DFT results

Formula	Case	Method	Remark	net Mo GPC at 400 °C [atoms/nm²]
ABC-type thermal ALD of Mo on Mo(321) (A = MoCp(CO)2(NO), B = O3, C = H2)	doses: 10 Pa for 2 s then 100 Pa for 10 s then 100 Pa for 10 s, with 5 s purges	a mean-field microkinetic model on RPBE//rev-vdW-DF2 (worse than guessing on published processes)	this model missed its lab check; every site acts as a step edge in the model; the model has no sink for the precursor's carbon, so any that stays limits growth; saturation is unsure, as dense layers rebuild the surface; no growth of Mo; that may be false, as this functional puts deposition too far uphill; a gap in growth may be false, as a full layer can jam in the model	0.036